Simulation summary

- hydroxylated anatase TiO$_{2}$(001) at a terminal OH coverage of 4.7 nm⁻², surface O atom (bonded to Ti, and to Ti of the adsorbate; accepting an H bond from O; 0.1 Å above the adsorbate-free surface's top heavy atom) beside the adsorbed product of the step O-Ti(NMe2)3* + O3 → O-Ti(NMe2)2(NMeCH2-OOOH)* (earlier: Ti(NMe2)4 binds at O-H and loses NMe2 as HNMe2), areal coverage of 0.78 per square nanometer: r2SCAN+rVV10 (remark: the real surface's full reconstruction is left out; the product may have lower forms) bond length d(O-Ti) 1.81 Å, length of the O-Ti bond to the adsorbed species 1.89 Å, H···acceptor distance of the hydrogen bond accepted from O 1.58 Å